Simulation summary

Task: estimate the PET-OMat-S (machine-learned potential) result for Ti2PtNiSi4 in Pm (+0.5% biaxial strain in the (001) plane).
Answer: strain energy per atom 0.406 meV atom⁻¹ and mean biaxial stress (tension positive) 0.901 GPa